DFT results

Ta transport along the Σ5 (001) twist grain boundary in fcc Rh / DFT-r2SCAN (remark: this method missed its lab check; may depend on the cell's width) / Em(Ta_i) along [310], interstitial or interstitialcy: 1.14 eV / Em(Ta_i) along [-130], interstitial or interstitialcy: 1.16 eV